When the titanium zinc tin nitride Ti4ZnSnN2 in P-6m2, no. 187 is calculated with r2SCAN, the Sn 5p electron count per atom (filled states) is 2.9, the barycentre of the filled part of the Sn 5p band referenced to the Fermi energy is -4.22 eV, the N 2p electron count per atom (filled states) is 4.1 and the barycentre of the filled part of the N 2p band referenced to the Fermi energy is -5.64 eV.

When the barium copper germanide BaCuGe in P-6m2, no. 187 is calculated with r2SCAN, the Ge 4p electron count per atom (filled states) is 3.8 and the barycentre of the filled part of the Ge 4p band referenced to the Fermi energy is -1.58 eV.

When the rubidium iron chromium telluride RbFeCrTe3 in P2_1/m, no. 11 is calculated with r²SCAN+rVV10, the Te 5s electron count per atom (filled states) is 1.8, the barycentre of the filled part of the Te 5s band referenced to the Fermi energy is -11.30 eV, the Te 5p electron count per atom (filled states) is 4.7 and the barycentre of the filled part of the Te 5p band referenced to the Fermi energy is -2.84 eV.

We ran r2SCAN on SrAg2GaSn intermetallic in Imm2, no. 44 and found that its Sn 5s electron count per atom (filled states) is 1.5, its barycentre of the filled part of the Sn 5s band referenced to the Fermi energy is -7.47 eV, its Sn 5p electron count per atom (filled states) is 3.1 and its barycentre of the filled part of the Sn 5p band referenced to the Fermi energy is -2.85 eV.

We ran r²SCAN+U on the bismuth manganese oxide BiMnO4 in I4_1/a, no. 88 and found that its O 2p electron count per atom (filled states) is 4.9 and its occupied O 2p band center relative to the valence band maximum is -3.39 eV.

When the europium aluminum titanium oxide Eu2AlTiO6 in P2_1/c, no. 14 is calculated with r2SCAN, the Eu 5d electron count per atom (filled states) is 1.0, the barycentre of the filled part of the Eu 5d band referenced to the Fermi energy is -4.78 eV, the Eu 4f electron count per atom (filled states) is 6.6, the barycentre of the filled part of the Eu 4f band referenced to the Fermi energy is -0.73 eV, the Al 3p electron count per atom (filled states) is 0.6 and the barycentre of the filled part of the Al 3p band referenced to the Fermi energy is -5.99 eV.

When BaPd5Bi2 intermetallic in Immm, no. 71 is calculated with r2SCAN, the Bi 6p electron count per atom (filled states) is 3.4 and the barycentre of the filled part of the Bi 6p band referenced to the Fermi energy is -3.37 eV.

When LiTl2Rh3F12 in R-3m is calculated with r2SCAN, the Tl 6s electron count per atom (filled states) is 1.9, the occupied Tl 6s band center relative to the valence band maximum is -3.25 eV, the Tl 6p electron count per atom (filled states) is 0.3, the occupied Tl 6p band center relative to the valence band maximum is -3.75 eV, the Rh 4d electron count per atom (filled states) is 7.1 and the occupied Rh 4d band center relative to the valence band maximum is -2.12 eV.

We ran r2SCAN on Tb5Mg24 intermetallic in I-43m, no. 217 and found that its Tb 5d electron count per atom (filled states) is 2.8 and its barycentre of the filled part of the Tb 5d band referenced to the Fermi energy is -1.25 eV.

When Sc5Cu intermetallic in C2/m, no. 12 is calculated with r2SCAN, the Sc 3d electron count per atom (filled states) is 1.9, the barycentre of the filled part of the Sc 3d band referenced to the Fermi energy is -0.98 eV, the Cu 3d electron count per atom (filled states) is 9.7 and the barycentre of the filled part of the Cu 3d band referenced to the Fermi energy is -3.38 eV.

When K3PbPu3S8 in R-3m is calculated with r²SCAN+rVV10, the K 3p electron count per atom (filled states) is 6.0, the barycentre of the filled part of the K 3p band referenced to the Fermi energy is -13.96 eV, the Pb 6s electron count per atom (filled states) is 1.9, the barycentre of the filled part of the Pb 6s band referenced to the Fermi energy is -6.49 eV, the Pb 6p electron count per atom (filled states) is 1.5 and the Pu 6d electron count per atom (filled states) is 2.2.

When TaS4I in C2/c is calculated with r²SCAN+rVV10, the Ta 5d electron count per atom (filled states) is 3.8, the S 3p electron count per atom (filled states) is 4.2, the barycentre of the filled part of the S 3p band referenced to the Fermi energy is -4.32 eV, the I 5p electron count per atom (filled states) is 5.1 and the barycentre of the filled part of the I 5p band referenced to the Fermi energy is -2.34 eV.

We ran r2SCAN on TlB3O5 in P212121 and found that its Tl 6s electron count per atom (filled states) is 1.9, its occupied Tl 6s band center relative to the valence band maximum is -2.44 eV, its Tl 6p electron count per atom (filled states) is 0.5, its occupied Tl 6p band center relative to the valence band maximum is -2.51 eV, its B 2p electron count per atom (filled states) is 1.1 and its occupied B 2p band center relative to the valence band maximum is -5.40 eV.

When Am2O2I in C2/m, no. 12 is calculated with r2SCAN, the I 5p electron count per atom (filled states) is 5.2 and the barycentre of the filled part of the I 5p band referenced to the Fermi energy is -4.38 eV.

When Al2SeSBr2 in Cm, no. 8 is calculated with r²SCAN+rVV10, the Al 3p electron count per atom (filled states) is 1.6, the Se 4p electron count per atom (filled states) is 4.5, the occupied Se 4p band center relative to the valence band maximum is -1.92 eV, the S 3p electron count per atom (filled states) is 4.7, the occupied S 3p band center relative to the valence band maximum is -2.46 eV and the Br 4p electron count per atom (filled states) is 5.4.

When LiGaSi2O6 in P21/c is calculated with r2SCAN, the O 2p electron count per atom (filled states) is 5.1 and the occupied O 2p band center relative to the valence band maximum is -2.52 eV.